Simulation summary

Calculations on Pb2Se3 [C2/c] with M06-SX yield a calculated band gap of 1.09 eV.
With SevenNet-0 (machine-learned potential), we obtain for the lanthanum manganese cobalt phosphide La$_2$MnCo$_3$P$_4$ [#115] a formation energy of -0.95 eV per atom.
With r²SCAN+rVV10, we obtain for Co2Pt [Cmcm] (-2.4% uniaxial strain along [100]) a magnetic moment of 1.39 μB per atom.
Calculations on the zirconium cobalt selenide Zr$_4$CoSe$_8$ [#12] with HSE06 hybrid DFT yield a density of states within about 0.4 eV of the Fermi level of 0.264 states/eV per atom, a spin polarisation near the Fermi level of -0.50 % and a largest spin moment on one atom of 2.043 μB.
With DFT (PBEsol), we obtain for YTaN$_2$O [#154] an energy relative to the Fmmm structure of -1.68 meV/atom and a hole mass (harmonic mean over directions) of 0.695 m_e.
Calculations on Ti$_3$Cu$_2$In$_3$ intermetallic [#189] (+1.6% equibiaxial strain in (0001)) with DFT (PBEsol) yield a lattice constant a of 7.247 Å, a lattice constant c of 3.008 Å, a density of 7.467 g/cm³, a mean distance to the nearest neighbour of 2.715 Å, a shortest distance from Ti to its first shell of neighbours of 2.661 Å and a longest distance from Ti to its first shell of neighbours of 3.008 Å.
With rVV10, we obtain for triclinic C12H16Cl2AgN4O2 [No. 2] a volume of 10.0 Å³ per atom.
With GW (G₀W₀@r²SCAN), we obtain for the lithium barium niobium oxide LiBa$_4$Nb$_3$O$_{12}$ [#229] a calculated band gap of 4.15 eV.